DFT results

Compound	Space group	System	Method	Result	experimental value
ordered Sn$_{0.5}$Ge$_{0.5}$O$_2$(011)	P2/c	-	r²SCAN	ionization energy 8.2 eV	-
In$_3$Cs$_6$As$_5$	Cmce	-	r2SCAN+rVV10	volume 37 Å³/atom	-
BaNiO3	P6_3cm, #185	temperature: 300, mass of: Ba, mass: 40.0	Boltzmann equation in the hybrid HSE06, with Ba's mass set to 40	mean lattice thermal conductivity at 300 K by the Boltzmann equation in HSE06, with one element's mass changed 11.65 W/(m K); lattice thermal conductivity in its best direction at 300 K by the Boltzmann equation in HSE06, with one element's mass changed 29.23 W/(m K); lattice thermal conductivity in its worst direction at 300 K by the Boltzmann equation in HSE06, with one element's mass changed 2.86 W/(m K); ratio of the best direction's lattice thermal conductivity to the worst's at 300 K by the Boltzmann equation in HSE06, with one element's mass changed 10.21; mean lattice thermal conductivity with one isotope of each element at 300 K by the Boltzmann equation in HSE06, with one element's mass changed 12.63 W/(m K); mean width of the phonons, as a share of their frequency, at 300 K by the Boltzmann equation in HSE06, with one element's mass changed 1.36 %	-
MgSb$_2$	I4$_1$22	temperature: 600, bands: hse06, carriers: holes, doping: 19	phonons at Γ and the response to a field (r2SCAN+rVV10)	static permittivity, as AMSET was given it 17.7; polar phonon's effective energy 18 meV	-
CoMn$_3$B$_4$	Pm	-	r²SCAN	largest atomic moment 2.28 μB; magnetisation 1.20 T; size of the spin polarisation at Fermi level 31 %; lead of parallel spins over the best other order 52 meV per magnetic atom	-
AuSiAs	R-3	temperature: 600, bands: hse06, doping: 21	r2SCAN's bands fitted to HSE06's (with spin-orbit coupling)	band gap of the bands used, in HSE06 with spin-orbit coupling, negative for an overlap 0.96 eV	-
HfCoAl2	Cmcm	-	the bands' velocities (r2SCAN, with PBEsol's spin-orbit correction)	plasma energy in r2SCAN 3.85 eV	-
B3 magnesia	-	-	r²SCAN	shear modulus 51 GPa; Young's modulus 134 GPa	MgO (Fm-3m): Young's modulus = 300 GPa (298 K); MgO (rock salt, Fm-3m): shear modulus = 130 GPa (293 K)
Sb$_4$O$_4$BrF$_3$(100)	Pc	-	r2SCAN+rVV10	surface energy 0.1 J/m2	-
Ru$_2$Ca$_2$O$_7$	Ima2	-	HSE06, on the structure from r2SCAN, of the electrons alone, at long wavelengths	refractive index 2.728; birefringence 0.228	-
ringwoodite (magnesium orthosilicate)	-	temperature: 300	r²SCAN	lattice thermal conductivity in its best direction at 300 K by the Boltzmann equation in r2SCAN 33.18 W/(m K); mean lattice thermal conductivity with one isotope of each element at 300 K by the Boltzmann equation in r2SCAN 34.44 W/(m K); share of the heat-carrying phonons' scattering that is by four-phonon collisions at 300 K by the Boltzmann equation in r2SCAN 3.0 %; free path beyond which half of the heat is carried at 300 K by the Boltzmann equation in r2SCAN 61.4 nm; lattice thermal conductivity along a at 300 K by the Boltzmann equation in r2SCAN 33.18 W/(m K); lattice thermal conductivity along b at 300 K by the Boltzmann equation in r2SCAN 33.18 W/(m K)	Mg2SiO4 (forsterite, Pnma): thermal conductivity = 5.573 W/(m K)
Zn$_2$Cu$_4$Sr	P2$_1$/c	-	fully quasi-harmonic phonons in HSE06 (with r2SCAN's k-mesh correction)	mean linear thermal expansion at 300 K in the full quasi-harmonic approximation by HSE06 27.2 10⁻⁶/K	-